Computed values

5-layer MoS2 with AbA BcB AbA BaB AbA stacking, stacking sequence read from the bottom up, capital letters denote anions / rev-vdW-DF2 with spin-orbit coupling (remark: not checked against measurements) / average electrostatic potential at the atoms of layer 2 relative to those of layer 1 (layers numbered from the bottom): -51.2 mV / average electrostatic potential at the atoms of layer 3 relative to those of layer 2 (layers numbered from the bottom): 60.0 mV / average electrostatic potential at the atoms of layer 4 relative to those of layer 3 (layers numbered from the bottom): -0.4 mV / average electrostatic potential at the atoms of layer 5 relative to those of layer 4 (layers numbered from the bottom): -8.7 mV
5-layer stack of WS2 in AbA CaC AbA BaB AbA stacking, stacking sequence read from the bottom up, capital letters denote anions / rev-vdW-DF2 with spin-orbit coupling (remark: not checked against measurements) / average electrostatic potential at the atoms of layer 2 relative to those of layer 1 (layers numbered from the bottom): 68.0 mV / average electrostatic potential at the atoms of layer 3 relative to those of layer 2 (layers numbered from the bottom): -60.3 mV / average electrostatic potential at the atoms of layer 4 relative to those of layer 3 (layers numbered from the bottom): -1.0 mV / average electrostatic potential at the atoms of layer 5 relative to those of layer 4 (layers numbered from the bottom): -8.2 mV